Computed values

formula; symmetry; functional; remark; electron effective mass m* [m_0]
RbInO2; R3m; r2SCAN; -; 0.30
Al2CO; R-3m; mBJ; -; 0.34
CdPb2Zn2Se5; R3m; LDA; -; 0.60
CsCaCO3F; P-6m2; r2SCAN; -; 0.52
Cd6BeS7; R3m; AM05; -; 0.15
MgSc2Se4; I-42m; r2SCAN; -; 1.44
CsAgC2; P4/mmm; r²SCAN+rVV10; -; 0.46
ZrOHI; R-3m; r²SCAN+D3(BJ); -; 1.18
KBC; P6_3/mmc; r2SCAN; -; 0.30
In3GaTe2Se2; R3m; r²SCAN+D3(BJ); -; 0.12
ScBiO4; C2/c; HSE06; -; 0.41
Al2BiSbO8; Immm; r2SCAN; -; 0.24
RaMgBiH; P3m1; r2SCAN; -; 0.23
BaCa2I5Br; Cm; r2SCAN; doubtful; 0.73
YInN2; I4_1/amd; LDA; -; 0.20
Ba4Si2Se3S5; P1; r²SCAN+D3(BJ)-ATM; -; 0.59
LiBa2CuP2; P-6m2; PBEsol; doubtful: the gap is so narrow that the bands may be inverted; 0.47
HfPt3S8; P-3m1; MVS; -; 0.63
Ca4BiSeSI; I-4m2; PBEsol; -; 0.29
Mg3Zn3S2Te2Se2; Cm; HSE06; -; 0.19
CsNa2As; Fm-3m; SOGGA; -; 0.07
HgZn3S2Se2; Amm2; MGGAC; -; 0.17
La2CF2; P-3m1; PBEsol; -; 0.65
HgZn3SeTe3; Amm2; r2SCAN; -; 0.10